Calculated properties

La6CO2N3 (C2/m) | r²SCAN | imaginary part of the dielectric constant due to interband transitions at 0.5 eV 5.4 | imaginary part of the dielectric constant due to interband transitions at 0.75 eV 2.5 | imaginary part of the dielectric constant due to interband transitions at 1 eV 4.8 | imaginary part of the dielectric constant due to interband transitions at 1.25 eV 4.9 | imaginary part of the dielectric constant due to interband transitions at 1.5 eV 4.0 | imaginary part of the dielectric constant due to interband transitions at 2 eV 2.5
Ag6Mg6Sr (Immm) | r²SCAN | imaginary part of the dielectric constant due to interband transitions at 3 eV 3.6 | imaginary part of the dielectric constant due to interband transitions at 5 eV 3.1
Sr2Pd2Ge3 (Cmcm) | r²SCAN | imaginary part of the dielectric constant due to interband transitions at 0.5 eV 31 | imaginary part of the dielectric constant due to interband transitions at 0.75 eV 23 | imaginary part of the dielectric constant due to interband transitions at 1 eV 22 | imaginary part of the dielectric constant due to interband transitions at 1.25 eV 20 | imaginary part of the dielectric constant due to interband transitions at 1.5 eV 19 | imaginary part of the dielectric constant due to interband transitions at 2 eV 11
Rh2YSi (P63/mmc) | r²SCAN | imaginary part of the dielectric constant due to interband transitions at 3 eV 11 | imaginary part of the dielectric constant due to interband transitions at 5 eV 7.4